DFT results

At the r²SCAN (VASP) level, Ti on Si's site at the double Shockley stacking fault (6,2) on (0001) in SiC [P63mc] (4H polytype, Zhdanov numbers counted towards the Si face, charge 0, relative to its cubic site in the bulk) (remark: not checked against measurements) shows a site energy (0.9 Å from the fault's middle towards the anion face, in cubic stacking) of 0.089 eV, a site energy (1.6 Å from the fault's middle towards the cation face, in cubic stacking) of 0.088 eV, a site energy (3.5 Å from the fault's middle towards the anion face, in cubic stacking) of 0.099 eV, a site energy (4.1 Å from the fault's middle towards the cation face, in cubic stacking) of 0.085 eV and a site energy (13.5 Å from the fault's middle towards the anion face, in hexagonal stacking) of 0.110 eV.

At the GGA-PBEsol level, rutile TiO₂ ((111) film strained to 50% of the lattice mismatch with RuO₂, space group C2/m, ideal rutile axes with a ≤ b) (remark: the same calculation in r2SCAN+rVV10 missed its lab check; r2SCAN+rVV10 missed a lab check of how strain shifts anatase's soft mode; undoped rutile TiO2 comes out much too soft) shows a soft-mode frequency along a of 86 cm-1, a soft-mode frequency along b of 86 cm-1, a soft-mode frequency along c of 63 cm-1, a soft-mode share of the ionic permittivity along a of 0.28, a soft-mode share of the ionic permittivity along b of 0.28 and a soft-mode share of the ionic permittivity along c of 0.61.

At the r²SCAN level, a Mn-for-Hf substitution (Mn_Hf) in HfZrO₄ [Pc, #7] (net spin moment: 2 μB for charge +1, 3 μB for charge 0) (remark: the spin is unsure; may be a broken-symmetry spin state; the host also self-traps holes; from an extrapolated curve; such barriers missed their lab check, and real ones can be far lower) shows a classical capture barrier from the configuration-coordinate curves (hole capture at charge 0) of 0.13 eV and a Marcus capture barrier (hole capture at charge 0) of 0.14 eV.

At the HSE06 level, a regular near-interface Si–Si bond in SiO₂/Si(001) model 3 (1.6 Å into the Si from interface 1, at a site bonded to 1 O + 3 Si) (remark: one site in one model; one charge is only metastable; this method missed its lab check; includes rebonding) shows a vertical level above valence band of Si (charge +1 to 0) of 0.65 eV, a relaxation energy after the vertical transition (charge +1 to 0) of 1.65 eV and a mass-weighted displacement ΔQ between the charge states (+1/0) of 10.4 amu^½ Å.

At the rev-vdW-DF2 level, Ir(CH₂CHCH₂)(CH₂CHCH)(ads) → Ir(CH₂CHCH₂)(ads) + CH₂CHCH(ads) on Ir(211) shows a Ir-C distance in the transition state (breaking bond) of 2.45 Å, a magnitude of the transition state's imaginary frequency (rigid slab) of 109 cm-1, a net Bader charge on the adsorbate in the transition state of -0.30 e and a zero-point correction to the forward barrier of -0.04 eV.

According to scalar-relativistic r²SCAN, the oxygen–barium neutral-atom pair in isolation (lowest of the calculated electronic states) has a highest occupied orbital energy (1.1 Å apart) of -3.05 eV, a highest occupied orbital energy (1.2 Å apart) of -3.29 eV, a highest occupied orbital energy (1.3 Å apart) of -3.52 eV, a highest occupied orbital energy (1.4 Å apart) of -3.72 eV, a highest occupied orbital energy (1.5 Å apart) of -3.89 eV and a highest occupied orbital energy (1.6 Å apart) of -3.98 eV.

At the PBEsol ΔSCF on r²SCAN+rVV10 geometries level, a C atom (in C4FeO4; bonded to O and Fe; one of 2 alike) of reacted Fe(CO)5 (split into C4FeO4 (on Cu) and CO (on Cu)) on clean Cu(111) (surface concentration Γ = 1.14 nm⁻²) (remark: its lab check passed, but had no case like this; other products may be lower) shows a core-level C 1s binding energy (from the Fermi level, calibrated to one measured line) of 286.07 eV.

According to HISS + one-dimensional multiphonon theory with HSE06 coupling, a N vacancy (V_N) in β-Si₃N₄ (N site with 3 Si ligands, mean bond length 1.73 Å, net spin moment 0 μB when the charge is +1 and 1 μB when it is 0) (remark: from an extrapolated curve; other routes probably dominate; such values missed their lab check badly, and real capture can be far faster) has a direct multiphonon capture cross-section at 300 K (electron capture at charge +1) of 9.1e-23 cm².

At the HSE06 on r²SCAN geometries level, a Zn atom (neighbours O at 1.89, 1.95, 1.97 and 1.99 Å; nearest metal In at 2.88 Å; 6.0 Å from the defect) at an O vacancy holding one H (charge 0; as H on metal; the missing O was bonded to 1 Ga and 3 Zn; nearest metals Zn at 1.5 Å, Ga at 2.1 Å, Zn at 2.6 Å, Zn at 3.1 Å and Ga at 3.2 Å) in non-crystalline In–Ga–Zn oxide with [In]:[Ga]:[Zn] = 1:3:6 (remark: not checked against measurements; a learned potential made the glass; the isotropic part lacks core polarization; this form is never the stable one in HSE06) shows an isotropic ⁶⁷Zn hyperfine coupling of 8.9 MHz, a principal ⁶⁷Zn hyperfine value (smallest in size) of 8.1 MHz, a principal ⁶⁷Zn hyperfine value (middle in size) of 8.3 MHz and a principal ⁶⁷Zn hyperfine value (largest in size) of 10.2 MHz.

At the HSE06 on r²SCAN+rVV10 geometries level, Gd-doped wurtzite GaN with Gd on 8.33% of cation sites ((0001) film with εxx = εyy = -1% in the film plane, one Ga₄₄Gd₄N₄₈ SQS supercell, all dipoles reversed together via the layered hexagonal structure) (remark: not checked against measurements) shows a switching barrier of 551.2 meV per formula unit.

According to r²SCAN, one O atom captured by the Al monovacancy in RhAl [Pm3̄m, #221] (remark: not checked against measurements) has a log10 of the vacancies per host atom needed to trap half of the O (100 °C) of -3.8, a log10 of the vacancies per host atom needed to trap half of the O (400 °C) of -2.6 and a log10 of the vacancies per host atom needed to trap half of the O (800 °C) of -2.1.

At the HSE06-D3(BJ)//r²SCAN+rVV10 with a ωB97M-V cluster correction level, the etch step (*O)2(*S)SiF + HF(g) + HF(g) → (*O)2SiF2 + *SH + HF(g) (HF breaking the Si-S back bond, with a second HF as the proton's relay; S in place of one of the site's O neighbours) on α-cristobalite SiO₂ cut along the (101) plane and hydroxylated to 4.9 Q³ Si–OH groups per nm² (periodic slab with a lateral area of 1.63 nm²) (remark: r2SCAN+rVV10 missed its lab check on barriers) shows an activation barrier (from the adsorbed state) of 1.58 eV, a transition-state energy (relative to the separated reactants) of 0.49 eV and a reverse barrier (from the adsorbed products) of 0.82 eV.

According to RPBE, the (213) twin boundary in MoSi₂ with the C11b structure (remark: not checked against measurements) has a grain boundary energy of 0.947 J/m².

According to GGA-PBEsol, polar orthorhombic (Pca21) HfO2 with Sc on 6.25% of the cation sites and compensating vacancies on 1.56% of the O sites ((111) film at -3% biaxial strain, one quasi-random Hf30Sc2O63 cell, single domain, axis 1 the long one and 3 along the polarization as counted from fluorite) (remark: not checked against measurements) has an elastic constant C44 of 87 GPa, an elastic constant C55 of 94 GPa and an elastic constant C66 of 131 GPa.

At the r²SCAN+rVV10 level, the band of the rock of CH3 bonded to C (mixed with the C-C stretch of CH3 bonded to C; N-C stretch of CH3 bonded to N; the 3rd highest in wavenumber of 4 such; one mode per cell) at the reacting site after the step Si-H* + Hf(NEtMe)4 → Si-Hf(NEtMe)3* + HNEtMe on Si(100)-(2×1):H with one H bonded to each Si of every dimer (lateral cell size 1.2 nm²) (remark: the product may have lower forms) shows a harmonic wavenumber of 1008 cm-1.

At the binary-encounter-Bethe (BEB) theory on Hartree-Fock orbitals with an ωB97M-V threshold level, gaseous ScCl2(OEt) (name: dichloro(ethoxo)scandium) (remark: not checked against measurements; Hartree-Fock's electronic state may differ from DFT's) shows a total electron-impact ionization cross section at 12 eV of 0.153 Å², a total electron-impact ionization cross section at 15 eV of 1.79 Å², a total electron-impact ionization cross section at 20 eV of 5.49 Å², a total electron-impact ionization cross section at 30 eV of 10.6 Å², a total electron-impact ionization cross section at 50 eV of 14.9 Å² and a total electron-impact ionization cross section at 70 eV of 15.9 Å².

According to ωB97M(2) with measured sublimation enthalpies and rev-vdW-DF2's formation energy of the solid, the reaction 2 Rh(CH2CHCH2)(CO)2(g) + 9 AlH(CH3)2(g) → Rh2Al9(s) + 3 C2H2(g) + 4 CO(g) + 2 H2(g) + 9 CH3(g) + 9 CH4(g) (remark: the same calculation in ωB97M-V missed its lab check) has a reaction enthalpy at 298 K of 8.77 eV.

According to HSE06 on r²SCAN+rVV10 geometries, a T-phase (P42/nmc) HfO₂ (110) film with 6 layers of metal ions and vacuum on both sides (indexed with a = 3.6 Å, b = 3.6 Å, c = 5.2 Å, 1 × (O → NH) per 26 Å² on each surface) (remark: not checked against measurements; the film left that phase as it relaxed, and what it became depends on the search) has an excess energy per surface area (mean of both faces, relative to the crystal and free NH3 and H2O at 0 K) of 1.873 J/m² and an energy relative to the bulk monoclinic (P21/c) phase and free NH3 and H2O at 0 K of 661.2 meV per cation.

According to r²SCAN, Mg and Ta co-doped wurtzite AlN (25% and 12.5% of cation sites, respectively) ((0001) film, +3% epitaxial strain, one Al₃₀Mg₁₂Ta₆N₄₈ SQS supercell, single-domain state) (remark: not checked against measurements) has a piezoelectric constant e31 of -0.39 C/m², a piezoelectric constant e15 of -0.05 C/m² and a piezoelectric constant e31,f of a clamped film of -2.91 C/m².

According to RPBE//r²SCAN+rVV10, H2O adsorbed on a full inhibitor layer of hexamethyldisilazane (bound by SiMe3(NHSiMe3) → Si2C6H18N* + ½ H2; 2.0 per nm²) on clean W(110) (lateral cell area: 1.48 nm²) (remark: r2SCAN+rVV10 missed its lab check on layers' densities and losses; includes a rearrangement of the surface; some of the layer's molecules broke further as it was packed) has a molecular adsorption energy (negative if bound) of -0.29 eV.

At the r²SCAN+rVV10 level, Si2H6 adsorbed on bare NiSi(010), in the setting Pnma, whose b is the shortest axis (coverage 0.89 per nm², intact) (remark: not checked against measurements; the thin slab distorts; the surface is metastable, as it has a lower form; at best metastable, as a reacted form is lower in r2SCAN+rVV10) shows an adsorption energy (negative if bound) of -1.90 eV.

According to r²SCAN+rVV10, a silicon dangling bond back-bonded to three silicon atoms near the interface of Si₂N₂O with Si(001) (1.0 Å into the Si from interface 2, total charge 0, reaction: Si-H + HF → Si-F + H2) (remark: one path at one site in one model; the bonds that change differ from those named; not checked against measurements) has a forward barrier of 1.55 eV, a reverse barrier of 2.09 eV and a reaction energy (final less initial state) of -0.54 eV.

At the transition-state theory on optB88-vdW//r²SCAN+rVV10 (no better than guessing on published processes) level, the initial uptake of tricarbonyl(2,3-dimethylbutadiene)ruthenium after the inhibitor trimethoxy(propyl)silane (100 Pa; a layer with a one-molecule gap in each cell wherever it stays) on bare Ru(0001) versus amorphous Si₃N₄ with 4.3 NH₂ and 4.3 NH per nm² (precursor partial pressure 10 Pa) (remark: r2SCAN+rVV10 missed its lab check on sticking probabilities; first steps on ideal surfaces, not a film's selectivity; one patch of a glass that a learned potential made; the slab has a lower form; this approach missed its lab check on selectivity; uptake on Ru(0001) is rough) shows a log10 of the uptake rate on Ru(0001) over that on Si3N4 (150 °C) of 14.2, a log10 of the uptake rate on Ru(0001) over that on Si3N4 (250 °C) of 12.3 and a log10 of the uptake rate on Ru(0001) over that on Si3N4 (350 °C) of 11.0.

At the ωB97X-D3(BJ) level, gaseous SnH2(OH) (name: dihydrido(hydroxo)tin) shows a Hirshfeld charge on the Sn atom of 0.40 e, a least positive Hirshfeld charge on one lone H on the central Sn of -0.09 e, a most positive Hirshfeld charge on one lone H on the central Sn of -0.08 e, a Hirshfeld charge on the hydroxo ligand of -0.23 e, a Hirshfeld spin population on the Sn atom of 0.72 and a lowest Hirshfeld spin population on one lone H on the central Sn of 0.08.

According to LAK on r²SCAN geometries, an O atom (bonded to 1 In, 1 Ga and 1 Zn; 2.85 Å from the defect) at an O vacancy holding one H (charge -1; as H on metal; the missing O was bonded to 2 In and 2 Zn; nearest metals Zn at 2.1 Å, In at 2.2 Å, In at 2.3 Å, Zn at 2.3 Å and Ga at 3.4 Å) in low-density amorphous InGaZnO₄ (5.24 g/cm³) (remark: such values missed their lab check; a learned potential made the glass; it may ionize in a larger cell; metals trap two of the electrons, and in HSE06 such forms are almost never as stable as charge +1) has a quadrupole coupling C_Q of ¹⁷O of 5.14 MHz.

At the HSE06-D3(BJ)//r²SCAN+rVV10 level, the reaction C3H8(g) → CH(CH3)2* + H* (dissociative adsorption; CH(CH3)2 goes to the Ga adatom and H to the N rest atom) at an adatom and the nearest rest atom (bare Ga and bare N) on clean GaN(000-1)-2×2 with Ga adatoms (1.05 nm² cell) (remark: r2SCAN+rVV10 missed its lab check on barriers) shows an activation barrier (from the adsorbed state) of 1.09 eV, a transition-state energy (relative to the separated reactants) of 0.55 eV, a reverse barrier of 3.36 eV and an overall barrier (largest rise from any state to a later one) of 1.09 eV.

At the PBEsol on r²SCAN+rVV10 geometries level, an isolated slab with 8 metal-atom layers built from bulk ferroelectric Pca21 ZrO₂ in the (011) orientation (polar axis ∥ c, double-sided HF adsorption at 3 per 38 Å² per face) (remark: not checked against measurements) shows an energy of the crystal that it was cut from relative to the bulk monoclinic (P21/c) phase of 52.3 meV per cation.

According to LDA, a single WS₂ layer (BcB) between a lower MoS₂ layer (AbA) and an upper MoS₂ layer (CbC) (stacking written from the bottom layer up, anion sites capitalized, lattice mismatch fully accommodated by strain) (remark: not checked against measurements; the LDA lacks long-range dispersion) has an interlayer binding energy (per interface) of 12.51 meV/Å².

At the HSE06 level, amorphous indium zinc oxide (In:Zn = 1:5 in atomic ratio) with interstitial hydrogen (mean over samples) (remark: a learned potential made the glass; the activation energy is too high, to judge by measurements) shows a long-range migration barrier from the deepest site (charge +1) of 1.21 eV.

At the a collision-limit estimate on ωB97M-V//PBE0-D3(BJ) level, the gas-phase reaction ReCp(vtms)(CO)2 → ReCp(vtms)(CO) + CO (vtms: vinyltrimethylsilane) (remark: not checked against measurements) shows a log10 of an upper bound on the high-pressure rate constant in s⁻¹ (200 °C) of -5.2, a log10 of an upper bound on the high-pressure rate constant in s⁻¹ (300 °C) of -1.3 and a log10 of an upper bound on the high-pressure rate constant in s⁻¹ (400 °C) of 1.5.

According to r²SCAN with half a core hole, an O atom (neighbours Ga at 1.90 Å (which has 5 O), Zn at 1.91 Å (4 O), Zn at 2.12 Å (5 O), In at 2.16 Å (6 O)) in non-crystalline In–Ga–Zn oxide with [In]:[Ga]:[Zn] = 3:1:1 (pristine structure from quench run 1, 1 eV line broadening, absolute energy scale set by the measured peak of ZnO) (remark: such values missed their lab check; a learned potential made the glass) has an onset of the O K-edge absorption (where the cross-section reaches 0.25 Mb) of 532.46 eV, a centroid of the O K-edge absorption (over 528 to 548 eV) of 538.74 eV, a peak energy of the O K-edge absorption (1st of 2 peaks) of 537.2 eV and a peak energy of the O K-edge absorption (2nd of 2 peaks) of 539.6 eV.

At the r²SCAN-D4//PBE0-D3(BJ) level, the gas-phase reaction Zn(NMe2)(OiPr) → Zn(OiPr) + NMe2 (remark: not checked against measurements) shows a bond dissociation enthalpy at 298 K of 257.2 kJ/mol.